CoFe2Mn, (11-20) film, approx. thickness 7 Å, Re instead of the outermost Mn; PBEsol (remark: doubtful); electron work function: 4.34 eV
tetragonal Pt3Ir [P4/nmm]; PBEsol; ΔHf: 0.01 eV/atom
MoWSSe3, neutral Se vacancy (site 2 of 3) in a sheet, 36-atom host supercell, chemical potentials taken from the elemental phases; PBEsol; defect formation enthalpy ΔHf: 2.73 eV
LuPo [Fm-3m], (110) surface, 8.7 Å film; PBEsol; theoretical band gap: 0.00 eV
Cd2HgS2Se [Imm2], (010) surface, 8.4 Å film; HSE06; EA: 4.25 eV
monoclinic BiSb3S2Te4 [Pm], sheet, number of layers: 2; HSE06+D3 (remark: doubtful); ionization potential: 4.98 eV
tetragonal SnZn3Au4Ca2 [P-4m2], neutral Zn vacancy (8-fold site), 30-atom host supercell, chemical potentials taken from the elemental phases; PBEsol; defect formation enthalpy ΔHf: 0.77 eV
orthorhombic In2CuLa [Cmcm], (100)-oriented surface, 9.0 Å thick film; HSE06; electron work function: 3.51 eV
AlW, (001) film, parent-cubic {100} orientation, with a thickness of about 12 Å; PBEsol; a-axis length: 3.239 angstrom; mean distance to the closest neighbouring atom: 2.689 angstrom; height difference Δz between the highest and lowest atoms: 9.977 angstrom
triclinic Zn2IrY8 [P-1], neutral native Ir interstitial, 33-atom host supercell, chemical potentials taken from the elemental phases; r2SCAN+D3(BJ)-ATM (remark: doubtful: it includes the strain energy of another functional's geometry); defect formation enthalpy ΔHf: -1.47 eV
Eu2RuH6 [Fm-3m], (110) surface, 5.2 Å film; SevenNet-0 (machine-learned potential); surface energy σ: 0.37 J/m2
hexagonal cobalt carbodiimide [P6_3/mmc], neutral Co vacancy, 32-atom host supercell; r2SCAN; average nearest-neighbor outward relaxation at the defect site: 0.149 angstrom; largest displacement magnitude among host-lattice atoms: 0.154 angstrom
full-Heusler SnNi2Ti, (110)-oriented surface, 8.5 Å thick film; N12 (remark: doubtful: it includes the strain energy of another functional's geometry); surface energy σ: 1.76 J/m2
Ti5Se4 [I4/m], Bi substituting for Ti (7-fold site), 10% Bi; BEEF-vdW; electronic DOS in a window of about ±0.4 eV centered on the Fermi energy: 0.760 states/eV per atom
tetragonal BiIn2Ti5 [I4/mmm]; PET-OMat-S (machine-learned potential); ΔHf: -0.13 eV/atom
triclinic AsNbO4 [P-1], neutral Cu interstitial, 36-atom host supercell, chemical potentials taken from the elemental phases; PET-OMat-S+D3(BJ) (machine-learned potential); defect formation enthalpy ΔHf: 1.08 eV